Computed values

Formula & Symmetry & System & Functional & Result \\
\hline
monoclinic tantalum niobium nitride (TaNb$_2$N$_3$) & Cm & - & PBE & mean distance from the N site to its 6 nearest neighbours 2.239 Å \\
L10 TiAl & - & +1.2% (100) biaxial strain & LDA & volume 15 Å³ per atom \\